First-principles data

formula	space group	case	functional	remark	result
alpha-quartz SiO2	P3221	F on O's site next to a vacancy of Si, charge 0, spin 1/2, about C1 symmetry, nucleus: O with 1 Si at 1.65 Å, with the most spin	r2SCAN on HSE06 geometries	in a test radical the isotropic part was over 25% off the all-electron value	isotropic ¹⁷O hyperfine coupling a -92.4 MHz; axial ¹⁷O hyperfine coupling b (A∥ = a + 2b) -133 MHz
monoclinic hafnium oxide	P21/c	substitutional C impurity at the O site, charge +1, spin 1/2, on the O site with 3 Hf at a mean 2.08 Å, about C1 symmetry, nucleus: O with 3 Hf at 2.04 to 2.10 Å, 2.76 Å from the atom with the most spin	DFT-HSE06	-	isotropic ¹⁷O hyperfine coupling a -11.3 MHz; axial ¹⁷O hyperfine coupling b (A∥ = a + 2b) -4.40 MHz; net spin on the atom (in its Voronoi cell) 0.028 electrons; net s spin on the atom (in its PAW sphere) 0.001 electrons; net p spin on the atom (in its PAW sphere) 0.020 electrons
α-alumina	-	oxygen divacancy, charge -1, spin 1/2, about Ci symmetry, nucleus: O with 4 Al at 1.86 to 1.96 Å, 3.84 Å from the atom with the most spin, mean of 2 alike	PBEsol on HSE06 geometries	-	isotropic ¹⁷O hyperfine coupling a -18.3 MHz; axial ¹⁷O hyperfine coupling b (A∥ = a + 2b) -1.02 MHz; quadrupole coupling eQVzz/h of ¹⁷O 2.26 MHz; net spin on the atom (in its Voronoi cell) 0.009 electrons